First-principles data

Ca2LaCuSe4 [Cmcm] | r2SCAN+rVV10 | calculated minimum direct band gap: 1.51 eV
Ca3PbTe4 [Pmmm] | hybrid DFT (HSE06) | calculated minimum direct band gap: 2.14 eV | calculated E_gap with SO coupling: 1.72 eV | calculated SOC-corrected minimum direct gap: 1.72 eV
Tb2SnI2 [R-3m] | r2SCAN+rVV10 (remark: 4f levels left out) | calculated minimum direct band gap: 0.56 eV | calculated E_gap with SO coupling: 0.00 eV
AgSnAsS4 [Imma] | hybrid DFT (HSE06) | calculated minimum direct band gap: 1.42 eV | calculated E_gap with SO coupling: 0.97 eV | calculated SOC-corrected minimum direct gap: 1.42 eV
CsAuCl2 [R-3m] | hybrid DFT (HSE06) | calculated minimum direct band gap: 5.44 eV | calculated E_gap with SO coupling: 4.73 eV | calculated SOC-corrected minimum direct gap: 5.15 eV
Li3PSe4 [P-43m] | hybrid DFT (HSE06) | calculated minimum direct band gap: 3.10 eV | calculated E_gap with SO coupling: 2.98 eV
Ca3B2N4 [C2/m] | hybrid DFT (HSE06) | calculated minimum direct band gap: 4.39 eV | calculated E_gap with SO coupling: 3.91 eV
BiGa2Se4 [P4/nnc] | hybrid DFT (HSE06) | calculated minimum direct band gap: 2.86 eV | calculated E_gap with SO coupling: 2.00 eV | calculated SOC-corrected minimum direct gap: 2.18 eV
MgAu2F8 [I-4] | hybrid DFT (HSE06) | calculated minimum direct band gap: 4.41 eV | calculated E_gap with SO coupling: 4.29 eV | calculated SOC-corrected minimum direct gap: 4.32 eV
MnSnO4 [I41md] | r2SCAN+U | calculated minimum direct band gap: 1.42 eV | calculated E_gap with SO coupling: 1.26 eV
CuOsBr6 [C2/m] | hybrid DFT (HSE06) | calculated minimum direct band gap: 1.67 eV
Ca2LaNbO6 [Pc] | hybrid DFT (HSE06) | calculated minimum direct band gap: 5.29 eV | calculated E_gap with SO coupling: 5.09 eV
NaCd4SbP2 [R-3m] | hybrid DFT (HSE06) | calculated minimum direct band gap: 0.26 eV | calculated E_gap with SO coupling: 0.00 eV
Rb2ZrCl2F4 [C2/m] | hybrid DFT (HSE06) | calculated minimum direct band gap: 6.66 eV | calculated E_gap with SO coupling: 6.64 eV
TlU3O9 [Cmmm] | hybrid DFT (HSE06) | calculated minimum direct band gap: 2.80 eV
C18H20Br2N4O6 [P-1] | hybrid DFT (HSE06) | calculated minimum direct band gap: 4.21 eV | calculated E_gap with SO coupling: 4.18 eV
K2ThGeTe4 [P2/m] | hybrid DFT (HSE06) | calculated minimum direct band gap: 1.92 eV | calculated E_gap with SO coupling: 1.64 eV | calculated SOC-corrected minimum direct gap: 1.80 eV
K2AgMgF6 [P4/mmm] | DFT (r2SCAN) | calculated minimum direct band gap: 0.39 eV
RuSbPo [P21/c] | DFT (r2SCAN) | calculated minimum direct band gap: 0.53 eV | calculated E_gap with SO coupling: 0.43 eV
IrTe2Br [R3m] | hybrid DFT (HSE06) | calculated minimum direct band gap: 1.83 eV | calculated E_gap with SO coupling: 0.50 eV | calculated SOC-corrected minimum direct gap: 1.42 eV
BaSr3Pb2 [Pmc21] | hybrid DFT (HSE06) | calculated minimum direct band gap: 0.39 eV | calculated E_gap with SO coupling: 0.18 eV | calculated SOC-corrected minimum direct gap: 0.18 eV
LuBiO4 [P21/c] | hybrid DFT (HSE06) | calculated minimum direct band gap: 2.16 eV | calculated E_gap with SO coupling: 2.15 eV | calculated SOC-corrected minimum direct gap: 2.18 eV
MgHgSe2 [P21/m] | hybrid DFT (HSE06) | calculated minimum direct band gap: 1.36 eV | calculated E_gap with SO coupling: 1.33 eV | calculated SOC-corrected minimum direct gap: 1.33 eV
Na3Li2TcO6 [C2/m] | DFT (r2SCAN) | calculated minimum direct band gap: 1.83 eV